DFT results

RPBE run on isolated Pt adatom at the A-type step (square microfacet) of Ni(111) finished: shortest distance to an Ni atom at the bottom of the step = 2.50 Å, atoms-in-molecules (Bader) charge at the step foot = -0.47 e, magnitude of the Hirshfeld spin moment at the step's foot = 0.40 Bohr magnetons